First-principles data

formula; symmetry; theory; computed smallest direct gap [eV]
C₁₄H₉I; Pnma; vdW-DF2; 2.375